formula; space group; functional; result; experiment
CoBr2; Pna21; r2SCAN+rVV10; "crystal density 4.30 g/cc; E_hull (compound itself excluded from the hull) 36 meV atom⁻¹; crystal binding energy relative to isolated atoms 3.22 eV atom⁻¹"; "CoBr2 (P-3m1): cohesive energy 2.99 eV per atom (heats of formation); CoBr2 (hexagonal, P-3m1): density 4.909 g/cm³ (298 K)"
Cs2Cu3SbF11; Pm; r2SCAN+U; crystal density 4.61 g/cc; -
Ti2Ni3As4; P21/m; r2SCAN+rVV10; "crystal density 7.19 g/cc; E_hull (compound itself excluded from the hull) 55 meV atom⁻¹; crystal binding energy relative to isolated atoms 4.72 eV atom⁻¹; N(EF) 0.59 per eV per atom"; -
tetragonal spinel FeCr2O4; -; r2SCAN+U+rVV10; "crystal density 5.06 g/cc; E_hull (compound itself excluded from the hull) -44 meV atom⁻¹"; FeCr2O4 (chromite, spinel, Fd-3m): density 5.09 g/cm³ (298 K)
NbMnAuSnSi; C2/m; r2SCAN; "crystal density 9.22 g/cc; E_hull (compound itself excluded from the hull) 62 meV atom⁻¹; crystal binding energy relative to isolated atoms 4.56 eV atom⁻¹; N(EF) 0.36 per eV per atom"; -
PdRuMoO6; P1; r2SCAN; "crystal density 6.41 g/cc; E_hull (compound itself excluded from the hull) 53 meV atom⁻¹"; -
Ti2TaVN6; P-4m2; r2SCAN; "crystal density 6.38 g/cc; E_hull (compound itself excluded from the hull) 95 meV atom⁻¹; crystal binding energy relative to isolated atoms 6.39 eV atom⁻¹; N(EF) 0.27 per eV per atom"; -
CoMoOF5; P1; r2SCAN+U+rVV10; "crystal density 4.36 g/cc; E_hull (compound itself excluded from the hull) -23 meV atom⁻¹"; -
Mn3IrSi; P213; r2SCAN; "crystal density 9.20 g/cc; E_hull (compound itself excluded from the hull) -19 meV atom⁻¹; crystal binding energy relative to isolated atoms 4.78 eV atom⁻¹; N(EF) 0.43 per eV per atom"; -
ScWAs3; Cmc21; r2SCAN+rVV10; "crystal density 8.24 g/cc; E_hull (compound itself excluded from the hull) 237 meV atom⁻¹; crystal binding energy relative to isolated atoms 4.82 eV atom⁻¹; N(EF) 0.28 per eV per atom"; -
Ba2NiPdO5; C2/m; r2SCAN+U; "crystal density 6.25 g/cc; E_hull (compound itself excluded from the hull) 42 meV atom⁻¹"; -
CaNiN2; P4/mmm; r2SCAN; "crystal density 3.70 g/cc; E_hull (compound itself excluded from the hull) 221 meV atom⁻¹; crystal binding energy relative to isolated atoms 4.43 eV atom⁻¹"; -